Calculated properties

As2Se3, sheet; PBE; ionization energy: 5.46 eV
ordered AlAs<sub>0.5</sub>P<sub>0.5</sub> (space group P2<sub>1</sub>/m); PBE; formation energy: -0.28 eV per atom
ScZrGa<sub>2</sub> (space group Pmmm), (1 1 0) surface, 4.8 Å film; PBEsol; mean distance to the nearest neighbour: 2.855 Å; distance between the film's outermost nuclei: 2.525 Å; shortest distance between two atoms: 2.824 Å
AlAs2Ga2InSb2 (space group #6); revPBE+D3(BJ); volume: 26.8 Å³ per atom
ordered In<sub>0.5</sub>Ga<sub>0.5</sub>P (space group P3m1), (11-20) surface, 4.0 Å film; PBEsol; surface energy: 0.55 J/m²
Fe2Pt3Ni3 (space group P4mm); EAM (force field); elastic constant C44: 97.06 GPa
InAlO<sub>3</sub> (space group R3m), (11-20) surface, 11.4 Å film; HSE06@PBE; ionization energy: 7.66 eV
Si<sub>2</sub>N<sub>2</sub>O (space group Cmc2<sub>1</sub>), substitutional As on the O site (As<sub>O</sub>), 1 in 6; LAK; net spin moment of the cell: 1 μB; largest spin moment on one atom: 0.393 μB
BiSbTe<sub>3</sub> (space group C2/m), 2D form, 2 layers; HSE06; computed smallest direct gap: 0.731 eV
Al<sub>3</sub>PAs<sub>2</sub> (space group I-4m2); PBE; transverse speed of sound in a polycrystal: 3.627 km/s; elastic Debye temperature: 424.3 K
ZrWN<sub>2</sub> (space group P-6m2), neutral N vacancy (V<sub>N</sub>) (next to 3 W and 2 Zr), 32-atom cell; r2SCAN; density of states within about 0.4 eV of the Fermi level: 0.387 states/eV per atom
Ti2CSi (space group Pmn21), (100) surface, 4.5 Å film; PBE; density of states within about 0.2 eV of the Fermi level: 0.737 states/eV per atom